{"compound": "Ta2SnTe6", "space_group": "C2/m, no. 12", "method": "rSCAN", "remark": "doubtful: it includes the strain energy of another functional's geometry", "ΔHf [eV/atom]": -0.33}
{"compound": "Rb2SnZn2Te4", "space_group": "C2/m", "method": "DFT-r2SCAN", "ΔHf [eV/atom]": -0.75}
{"compound": "Bi3SbSe2Te4", "space_group": "Pm, no. 6", "method": "r2SCAN+D3(BJ)", "ΔHf [eV/atom]": -0.31}
{"compound": "CaBiBS4", "space_group": "C2/m, no. 12", "system": "nanosheet, 1 monolayer", "method": "PET-OMat-S+D3(BJ) (machine-learned potential)", "ΔHf [eV/atom]": -0.89}
{"compound": "Nb7Ru", "space_group": "I4/mmm, no. 139", "method": "DFT-PBEsol", "ΔHf [eV/atom]": -0.13}
{"compound": "RbLiRuF6", "space_group": "P312", "method": "DFT-r2SCAN", "ΔHf [eV/atom]": -2.56}
{"compound": "Sr3Ca3As4P2", "space_group": "P-62m", "method": "DFT-PBEsol", "ΔHf [eV/atom]": -1.08}
{"compound": "TaIrAl", "space_group": "P-62m, no. 189", "method": "DFT (LDA)", "remark": "doubtful: it includes the strain energy of another functional's geometry", "ΔHf [eV/atom]": -0.66}
{"compound": "TaW5Mo6", "space_group": "Immm, no. 71", "method": "DFT-r2SCAN", "ΔHf [eV/atom]": -0.06}
{"compound": "P4SeS5", "space_group": "P1, no. 1", "method": "r2SCAN+D3(BJ)", "ΔHf [eV/atom]": -0.22}
{"compound": "BeZnTeS", "space_group": "Cm", "method": "DFT-r2SCAN", "remark": "doubtful: it includes the strain energy of another functional's geometry", "ΔHf [eV/atom]": -0.72}
{"compound": "HfZr2S2Te4", "space_group": "Cm, no. 8", "method": "MACE-MPA-0 (machine-learned potential)", "remark": "doubtful: it includes the strain energy of another functional's geometry", "ΔHf [eV/atom]": -1.10}
{"compound": "GeTiSe3", "space_group": "R-3, no. 148", "method": "rVV10", "ΔHf [eV/atom]": -0.64}
{"compound": "La2Ni2Ga", "space_group": "C2/c, no. 15", "method": "MACE-MPA-0 (machine-learned potential)", "ΔHf [eV/atom]": -0.49}
{"compound": "Mg2InY3Zn3", "space_group": "Amm2", "method": "PET-OMAD-S (machine-learned potential)", "ΔHf [eV/atom]": -0.38}
{"compound": "SrPdNiZn", "space_group": "R3m, no. 160", "method": "DFT (LDA)", "remark": "doubtful: it includes the strain energy of another functional's geometry", "ΔHf [eV/atom]": -0.32}